Simulation summary

Within SevenNet-0 (machine-learned potential), Al6Ag2CoRu [P3m1] is found to have a bulk modulus of 123 GPa. Within HSE06, SnGd4PTe2 [Imma] (46% unlike-species pairs, C2/m ordering) is found to have a net magnetic moment of 3.56 μB/atom. Ta5CN4 [R-3m] was studied in PBEsol, where its volume equals 10.6 Å³/atom. C10H4Cl2N2S [P-1] (at 1.5 gigapascals) was studied in r²SCAN (remark: doubtful), where its mean electron effective mass equals 2.19 m_e.